Computed values

RPBE on rescaled r2SCAN geometries run on Al in Fm-3m, brittle cleavage on a (111) plane containing an interstitial boron layer, 3.63 B atoms/nm² (1 per 4 primitive surface cells), charge-neutral supercell, cleaved between atomic layers 2.30 Å apart (remark: not checked against measurements) finished: change in relaxed work of separation per B atom (bulk-to-surface segregation energy, negative if embrittling) = -0.04 eV, relative change in relaxed W_sep vs. the pure crystal = -1.4 %, relaxed cleavage energy (sum over both faces) = 1.492 J/m²